r²SCAN + spin-orbit coupling run on Ca3GeBr2 (Immm) finished: hole-band spin splitting = 0.00 meV, valence-band spin-splitting constant = 0.00 eV Å, magnitude of the conduction-band spin splitting = 0.00 meV, linear spin-splitting coefficient of the conduction band = 0.00 eV Å
r2SCAN run on Mg3ZnIn12 (P4/mmm) finished: NN In–In separation = 3.19 Å, NN Zn–In separation = 3.19 Å, NN Mg–In separation = 3.25 Å
r2SCAN run on Ti2MoSi (P4/mmm) finished: average net Bader charge per Ti atom = 1.15 e, average net Bader charge per Mo atom = -0.86 e, average net Bader charge per Si atom = -1.44 e
r2SCAN run on Tb3Cu4Ge4 (Immm) finished: DOS at EF = 0.19 per eV per atom
r²SCAN shifted to the HSE06 gap run on Ba2SrV2O8 (R-3m) finished: zero-frequency electronic refractive index = 1.95, ε_inf = 3.81, refractive index n (λ = 589 nm) = 1.99, Δn(λ → ∞) = 0.030, optical birefringence at 589 nm = 0.032, Abbe no. = 33
r2SCAN run on Y3Ir2PdIn2Sn (Amm2), 119Sn Mössbauer effect finished: isomer shift (IS) at the Sn site relative to CaSnO3 or SnO2 = 1.70 mm/s, QS(Sn) = 0.63 mm/s, Vzz(Sn) = -7.25 ×10²¹ V/m², asymmetry parameter η of the Sn EFG tensor = 0.52
r²SCAN+rVV10 run on Cs2TlCaCl5 (P4/mmm) finished: occupied Cl 3p band centre relative to the VBM = -1.35 eV
r2SCAN run on ZrIrGa (Pnma) finished: Drude plasma energy ħΩ_p = 4.04 eV, Fermi velocity vF (rms) = 4.68 ×10⁵ m/s, ρ0λ product = 14.9 ×10⁻¹⁶ Ω m², smallest principal plasma frequency = 3.21 eV, largest intraband plasma frequency = 4.49 eV, ρλ along the most favorable axis = 11.9 ×10⁻¹⁶ Ω m²
r²SCAN+U run on RaCo2(AsO4)2 (R-3) finished: Vzz(As) = -6.21 ×10²¹ V/m², asymmetry parameter η of the As EFG tensor = 0.00, absolute value of the nuclear quadrupole coupling constant of arsenic = 46.7 MHz, maximum arsenic nuclear quadrupole resonance (NQR) frequency = 23.3 MHz
r²SCAN+rVV10 run on C26H34Cl2N6O4 (P-1) finished: electron DOS mass mde = 15 m₀, 300 K effective density of conduction-band states NC = 1.5e+21 cm^-3, energy separation to the next conduction band = 0.00 eV, valence-band hole effective mass = 9.8 m₀, valence-band density-of-states effective mass = 8.6 m₀, effective density of states in the valence band at room temperature = 6.3e+20 cm^-3
r2SCAN run on Y3Co3Ga8 (Immm) finished: 4d-projected local density of states at the Fermi level per eV per yttrium atom = 0.35, 3d-projected local density of states at the Fermi level per eV per cobalt atom = 0.61, 4s-projected local density of states at the Fermi level per eV per gallium atom = 0.017, 4p-projected local density of states at the Fermi level per eV per gallium atom = 0.14
r2SCAN run on NbVSnC (P-3m1) finished: Drude plasma energy ħΩ_p = 4.52 eV, Fermi velocity vF (rms) = 4.76 ×10⁵ m/s, ρ0λ product = 12.4 ×10⁻¹⁶ Ω m², smallest principal plasma frequency = 2.63 eV, largest intraband plasma frequency = 5.21 eV, ρλ along the most favorable axis = 9.32 ×10⁻¹⁶ Ω m²
r2SCAN run on Sc2Se3 (P-1) finished: atomic volume = 24.4 Å³/atom
r2SCAN run on V6WCo (Pm-3) finished: real part of the dielectric function at 633 nm = -9.2, imaginary permittivity ε″ at 633 nm = 33
r²SCAN+rVV10 run on Ba8NiPd2 (C2/m) finished: 5d-projected local density of states at the Fermi level per eV per barium atom = 0.65, 3d-projected local density of states at the Fermi level per eV per nickel atom = 0.17, 4d-projected local density of states at the Fermi level per eV per palladium atom = 0.072
r²SCAN+rVV10 run on Sb(TeO3)Cl (Pnma) finished: Sb 5s electron count per atom (filled states) = 1.6, occupied Sb 5s band centre relative to the VBM = -5.60 eV, Sb 5p electron count per atom (filled states) = 1.5, occupied Sb 5p band centre relative to the VBM = -3.39 eV, Te 5s electron count per atom (filled states) = 1.4, occupied Te 5s band centre relative to the VBM = -8.42 eV